Formula  Space group  Functional  Result
Cs6S11  P1  hybrid DFT (HSE06)  theoretical min. direct gap 2.48 eV
BaCdZnO3  Pmmn  DFT (r2SCAN)  mean atomic volume 14.7 Å³/atom